{"compound": "gas-phase electron–TaCl4(OH) collision process yielding the TaCl3(OH)⁺ fragment ion, a neutral Cl atom and 2 free electrons", "method": "PBE0-D3(BJ)//ωB97X-D3(BJ)", "remark": "not checked against measurements", "thermodynamic energy threshold E_thr at 0 K [eV]": 10.52}
{"compound": "the gas-phase dissociative ionization e⁻ + Sn(OH)(Me-amd) → Sn(Me-amd)⁺ + OH + 2 e⁻", "system": "Me-amd: N,N'-dimethylacetamidinato", "method": "PBE0-D3(BJ)//ωB97X-D3(BJ)", "remark": "not checked against measurements", "thermodynamic energy threshold E_thr at 0 K [eV]": 9.46}
{"compound": "the gas-phase dissociative ionization e⁻ + CF2ClBr → CF2Cl + Br⁺ + 2 e⁻", "method": "B2GP-PLYP-D3(BJ)//ωB97X-D3(BJ)", "remark": "this method's mean absolute error is over its lab check's limit", "thermodynamic energy threshold E_thr at 0 K [eV]": 14.32}
{"compound": "the gas-phase dissociative ionization e⁻ + SiH2(OSiH3) → SiH2⁺ + SiH3O + 2 e⁻", "method": "CCSD(T)//ωB97X-D3(BJ)", "remark": "not checked against measurements", "thermodynamic energy threshold E_thr at 0 K [eV]": 13.61}